Computed values

Q: What does HSE06-D3(BJ) on r2SCAN+rVV10 geometries give for a 3-layer MoSe2 slab with the stacking sequence AbA BcB AbA (sites lettered from the bottom, anions in capitals) (remark: not checked against measurements)?
A: The electrostatic potential step (vacuum above minus below) is 0.0 mV and the out-of-plane 2D polarization (positive upward) is 0.000 pC/m.

Task: estimate the PBE0-D3(BJ) result for the gas-phase reaction GaEt3(NMe3) → GaEt3 + NMe3 (remark: this method missed its lab check).
Answer: bond dissociation enthalpy at 298 K 78.1 kJ/mol and reaction entropy at 298 K and 1 bar 171 J/(mol K)

Q: What does LC-ωPBE-D3(BJ)/SMD//B3LYP-D4 give for the aqueous cleavage of the Ga-P bond of Ga(OH)2(H2O)-PH2 (a cluster model of GaP) by OH⁻ (1 further explicit water, etchant at 1 mol/L, an alternative to the lowest path found, hydrolysis) (remark: this method missed its lab check; the metal has fewer neighbors than in many solids, so may react far more easily than its film; the metal may hold too few waters; with so few waters the separated reactants lie too high, so the etchant seems too reactive; ωB97M-V's barriers on metals are below measured ones)?
A: The Gibbs energy barrier at 25 °C (largest rise from the reactants or any minimum reached first) is 101.7 kJ/mol.

Task: estimate the scalar-relativistic r2SCAN result for an isolated neutral Ti–Mn atom pair (lowest electronic state found).
Answer: highest occupied orbital energy (0.2 Å apart) -4.24 eV, highest occupied orbital energy (0.25 Å apart) -3.35 eV, highest occupied orbital energy (0.3 Å apart) -4.46 eV, highest occupied orbital energy (0.35 Å apart) -4.14 eV, highest occupied orbital energy (0.4 Å apart) -4.49 eV and highest occupied orbital energy (0.45 Å apart) -4.77 eV

Q: What does ωB97X-D3(BJ) give for gaseous NO3⁺ (triplet, in loosely held pieces, cation of: the neutral radical of the nitrato ligand)?
A: The shortest N-O distance is 1.111 Å.

Task: estimate the r²SCAN result for an unsupported 1.11-nm-thick nanosheet with (0001) faces, made of MoP in P-6m2, #187 (7 atomic layers, both faces Mo-terminated) (remark: not checked against measurements).
Answer: excess energy over the bulk crystal (0 K, surplus atoms referred to Mo metal) 0.543 eV/atom and excess energy per nominal surface area (0 K, surplus atoms referred to Mo metal) 3.36 J/m²

Q: What does r²SCAN give for dysprosium-doped HfO2 in the polar Pca2_1 phase, Dy on 6.25% of cation sites with compensating V_O on 1.56% of O sites (stress-free, one quasi-random Hf30Dy2O63 cell, uniform polarization reversal with the polar and spacer layers swapping roles) (remark: not checked against measurements; another path to the same state is lower)?
A: The switching barrier is 68.7 meV per formula unit.

Q: What does HSE06 + transition-state theory with r2SCAN prefactors give for a doubly H-occupied O vacancy in amorphous Ga2O3 (mean over sites) (remark: a learned potential made the glass; not checked against measurements)?
A: The log10 of the lowest-barrier hop's rate per second (charge 0, from two H on metals to H2, at 100 °C) is -5.3, the log10 of the lowest-barrier hop's rate per second (charge 0, from two H on metals to H2, at 250 °C) is -0.1 and the log10 of the lowest-barrier hop's rate per second (charge 0, from two H on metals to H2, at 400 °C) is 2.9.

Task: estimate the PW6B95-D3(BJ)//ωB97X-D3(BJ) result for the homogeneous gas reaction TaF5 + CH3 → TaF4 + CH3F (abstraction route) (remark: the same calculation in ωB97M-V missed its lab check on transition metals' reaction enthalpies; strong spin-orbit coupling is left out).
Answer: reaction enthalpy at 298 K 105.9 kJ/mol

Task: estimate the LC-ωPBE-D3(BJ)/SMD//B3LYP-D4 result for the conversion of HF and Ga(OH)2(PH2)(H2O) to PH3 and GaF(OH)2(H2O) in an aqueous medium (undissociated molecules at 1 mol/L in pure water, no explicit solvent) (remark: checked against only a few measurements; the continuum hydrates HF too weakly).
Answer: Gibbs energy of reaction at 25 °C -59.2 kJ/mol

Task: estimate the RPBE on r2SCAN geometries result for interstitial Co in Ta in P42/mnm (remark: not checked against measurements).
Answer: solution energy (against bulk Co) 1.26 eV

Q: What does r2SCAN+rVV10 give for the reaction Si-O + H2O → Si-OH + H-O of one molecule with one Si-O bond in amorphous Si42C10O64 cell representing H-free SiOC with 9 at.% C (at one 1.63 Å bond picked as typical, with the attacked Si bonded to 3 O and 1 C, and the leaving O to 2 Si at an angle of 139° to the bond) (remark: this method missed its lab check on reaction energies; the glass is a bond-switching model; other bonds change too)?
A: The free energy of reaction (each gas at 1 bar, 25 °C) is 0.93 eV, the free energy of reaction (each gas at 1 bar, 400 °C) is 1.59 eV and the free energy of reaction (each gas at 1 bar, 900 °C) is 2.43 eV.

Q: What does r2SCAN ΔSCF on r2SCAN+rVV10 geometries give for a C atom (bonded to 3 H and C) of intact adsorbed EtSH on bare AlN(10-10) (coverage 1.08 per nm²) (remark: not checked against measurements; at best metastable, as a reacted form is lower)?
A: The core-level C 1s binding-energy shift (relative to C bonded to 3 H and C in gaseous EtSH) is -0.42 eV, the initial-state part of the C 1s shift (relative to C bonded to 3 H and C in gaseous EtSH) is 0.74 eV and the final-state (screening) part of the C 1s shift (relative to C bonded to 3 H and C in gaseous EtSH) is -1.16 eV.

Q: What does CCSD(T)//PBE0-D3(BJ) give for the gas-phase reaction NbF5(NH3) → NbF5 + NH3 (remark: not checked against measurements)?
A: The bond dissociation enthalpy at 298 K is 120.9 kJ/mol.

Q: What does PBE0-D3(BJ)/SMD//B3LYP-D4 give for Si–N bond scission in Si(CH3)(NH2)2-NHSiH3, a molecular model of SiCN, via acidic hydrolysis with H3O⁺ in water (3 further explicit waters, etchant at 1 mol/L, associative path) (remark: this method missed its lab check; probably overstates the barrier, as another protonated group would leave first; ωB97M-V's Si-N barriers are far below those from measured etch rates)?
A: The Gibbs energy barrier at 25 °C (largest rise from the reactants or any minimum reached first, even off the path) is 62.6 kJ/mol and the log10 of the Eyring rate per bond in s⁻¹ (25 °C, 1 mol/L of etchant) is 1.8.

Task: estimate the HSE result for Zn on In's site in bixbyite In2O3 in Ia-3 (charge +1, spin 1, on the In site with 6 O at a mean 2.19 Å, about C2 symmetry, nucleus: In with 6 O at 2.13 to 2.29 Å, 4.79 Å from the atom with the most spin, mean of 2 alike) (remark: a lower, rearranged state exists; the isotropic part lacks core polarization).
Answer: isotropic ¹¹⁵In hyperfine coupling a -24.2 MHz and axial ¹¹⁵In hyperfine coupling b (A∥ = a + 2b) 0.75 MHz

Task: estimate the B2GP-PLYP-D3(BJ)//ωB97X-D3(BJ) result for the gas-phase dissociation SiBr(NMe2)3 → SiBr(NMe2)2 + NMe2 (remark: not checked against measurements).
Answer: bond dissociation energy at 0 K 4.15 eV

Task: estimate the B2GP-PLYP-D3(BJ)//ωB97X-D3(BJ) result for the formation of rearranged CH3OCHF⁻ and neutral F by DEA to CHF2OCH3 in the gas phase (parent molecule: difluoromethyl methyl ether) (remark: not checked against measurements).
Answer: thermochemical threshold energy at 0 K 2.24 eV

Task: estimate the transition-state theory on optB88-vdW//r2SCAN+rVV10 result for (dimethylamino)trimethylsilane adsorbed on clean, unfunctionalized surface of amorphous Al2O3 (1.11 nm² cell) (remark: not checked against measurements; one patch of a glass that a learned potential made).
Answer: Arrhenius activation energy of molecular desorption (250 °C) 1.82 eV, log10 of the rate constant of molecular desorption in s⁻¹ (150 °C) -2.6, log10 of the rate constant of molecular desorption in s⁻¹ (250 °C) 1.6, log10 of the rate constant of molecular desorption in s⁻¹ (350 °C) 4.4 and log10 of the rate constant of molecular desorption in s⁻¹ (450 °C) 6.4

Q: What does GGA-PBEsol give for a single Pd adatom on one layer of pseudomorphic Pd on Mo(110) (remark: not checked against measurements; the added element's arrangement is assumed)?
A: The hopping diffusion barrier in the easiest direction is 0.364 eV.

Q: What does r²SCAN give for a complex of a Mg dopant on a Ti site and a F dopant on an O site in anatase TiO2 (charge -1)?
A: The Bader charge of O (mean over 2 atoms 2.0 Å from the defect's centre) is -1.17 e, the Bader charge of Ti (mean over 2 atoms 2.4 Å from the defect's centre) is 2.31 e, the Bader charge of O (mean over 2 atoms 2.4 Å from the defect's centre) is -1.18 e, the Bader charge of O (one atom 3.1 Å from the defect's centre) is -1.18 e, the Bader charge of O (mean over 4 atoms 3.2 Å from the defect's centre) is -1.17 e and the Bader charge of O (one atom 3.9 Å from the defect's centre) is -1.17 e.

Q: What does r2SCAN on r2SCAN+rVV10 geometries give for the adsorbed product of the step Si-H* + B2H6 → Si-B2H5* + H2 on Si(100)-(2×1), with one H on each dimer atom (coverage 0.85 per nm²) (remark: the product may have lower forms)?
A: The shift of the vacuum level by the adsorbate (relative to the adsorbate-free surface) is -0.08 eV.

Task: estimate the PBE0-D3(BJ)//ωB97X-D3(BJ) result for the gas-phase dissociative electron attachment e⁻ + PtH2 → PtH⁻ + H (remark: not checked against measurements).
Answer: thermochemical threshold energy at 0 K 1.63 eV

Q: What does rev-vdW-DF2 give for CH3C(C)NCHC(a) → CH2C(C)NCHC(a) + H(a) on the Ni(111) facet?
A: The C-H distance in the transition state (breaking bond) is 1.56 Å, the magnitude of the transition state's imaginary frequency (rigid slab) is 986 cm-1, the net Bader charge on the adsorbate in the transition state is -0.95 e and the zero-point correction to the forward barrier is -0.17 eV.

Q: What does PBE0-D3(BJ)//ωB97X-D3(BJ) give for gaseous AlMe(vinyl) (name: methyl(vinyl)aluminium) (remark: not checked against measurements)?
A: The vertical ionization energy is 7.11 eV, the adiabatic ionization energy is 6.25 eV, the vertical electron affinity is 0.51 eV, the adiabatic electron affinity is 0.90 eV and the anion vertical detachment energy is 1.16 eV.

Task: estimate the optB88-vdW//r2SCAN+rVV10 result for the reaction F* + aniline → NHPh* + HF on amorphous Si3N4 surface with 4.3 F atoms and 4.3 NH groups per nm² (1.16 nm² cell) (remark: r2SCAN+rVV10 missed its lab check on barriers; its edge-sharing tetrahedra may be unusually reactive; one patch of a glass that a learned potential made; the slab has a lower form).
Answer: activation barrier (from the adsorbed state) 1.48 eV and transition-state energy (relative to the separated reactants) 0.50 eV

Q: What does rev-vdW-DF2 on r2SCAN+rVV10 geometries give for single Ga atom on freestanding 1H-WSe2 monolayer with an Se divacancy formed by removing the top and bottom Se atoms of one column (remark: not checked against measurements)?
A: The barrier to pass through the sheet from where it lands is 2.50 eV.

Task: estimate the HSE06 on r2SCAN+rVV10 geometries result for scandium-doped ZrO2 in the polar Pca2_1 phase, Sc on 6.25% of cation sites with compensating V_O on 1.56% of O sites (clamped to the polar phase's (001) plane at +3% biaxial strain, in its own lowest orientation, one quasi-random Zr30Sc2O63 cell) (remark: not checked against measurements).
Answer: calculated band gap (counting any defect levels) 5.0 eV

Task: estimate the rev-vdW-DF2 result for CHNH* dissociation to CH* + NH* on Mo3Si(110)-Si (remark: not checked against measurements).
Answer: reaction energy (each species adsorbed separately) -0.34 eV

Task: estimate the r²SCAN result for In on Zr's site in HfZrO4 in P21 (an ordered alloy).
Answer: unpaired electrons (charge +1) 0.0, unpaired electrons (charge 0) 1 and unpaired electrons (charge -1) 0.0

Task: estimate the r2SCAN-D4//ωB97X-D3(BJ) result for the reactant complex of the gas-phase oxidative addition Ru(CH3)Cp(CO) + HI → RuH(CH3)CpI(CO) (singlet) (remark: not checked against measurements).
Answer: enthalpy at 298 K relative to the separated reactants -74.0 kJ/mol

Q: What does rev-vdW-DF2//r2SCAN+rVV10 give for the reaction HfCl4 → HfCl3* + Cl* at a full inhibitor layer of N,N-dimethylaniline (bound by PhNMe2 → C8H10N* + ½ H2; 2.0 per nm²), less one molecule per cell, on bare W(110) (1.48 nm² cell) (remark: not checked against measurements; from a constrained structure, not a true saddle)?
A: The transition-state energy (relative to the separated reactants) is -2.92 eV, the activation barrier (from the adsorbed state) is 0.23 eV and the shift of the transition-state energy by the inhibitor (inhibited less uninhibited surface, each at its best site) is -0.30 eV.